First-principles data

gaseous NtBu (name: tert-butylnitrene) was studied in ωB97M-V//ωB97X-D3(BJ), where its adiabatic electron affinity equals 0.28 eV.

gaseous CH2FCl (name: chlorofluoromethane) was studied in PBE0-D3(BJ)//ωB97X-D3(BJ) (remark: not checked against measurements), where its adiabatic electron affinity for forming the anion as weakly bound fragments equals 0.31 eV.

gaseous AlMe2(CO) (name: carbonyldimethylaluminium) was studied in ωB97M-V//ωB97X-D3(BJ) (remark: not checked against measurements; spin-contaminated), where its adiabatic electron affinity equals 0.48 eV.

gaseous Hf(NMe2)(OEt) (name: (dimethylamido)(ethoxo)hafnium) was studied in PBE0-D3(BJ)//ωB97X-D3(BJ) (remark: not checked against measurements; more diffuse functions might bind the anion more), where its adiabatic electron affinity equals 0.17 eV and its vertical detachment energy of the anion equals 0.35 eV.

gaseous CHF2Br (name: bromodifluoromethane) was studied in B2GP-PLYP-D3(BJ)//ωB97X-D3(BJ) (remark: not checked against measurements), where its adiabatic electron affinity for forming the anion as weakly bound fragments equals 0.89 eV.

gaseous ZnMe(CH2SiMe3) (name: methyl(trimethylsilylmethyl)zinc) was studied in ωB97M-V//ωB97X-D3(BJ) (remark: not checked against measurements; more diffuse functions might bind the anion more; the ion is at best metastable), where its adiabatic electron affinity equals -0.38 eV and its vertical detachment energy of the anion equals 0.14 eV.

gaseous Zr(OiPr)4 (name: tetraisopropoxozirconium) was studied in ωB97M-V//ωB97X-D3(BJ) (remark: not checked against measurements; the ion is at best metastable), where its adiabatic electron affinity equals -0.43 eV and its vertical detachment energy of the anion equals 1.11 eV.

gaseous BrCN (name: cyanogen bromide) was studied in PBE0-D3(BJ)//ωB97X-D3(BJ) (remark: not checked against measurements), where its adiabatic electron affinity equals 1.34 eV and its vertical detachment energy of the anion equals 3.85 eV.